First-principles data

orthorhombic VNbO5 (space group Pnma) | PET-OMAD-S (machine-learned potential) | volume: 16.5 Å³/atom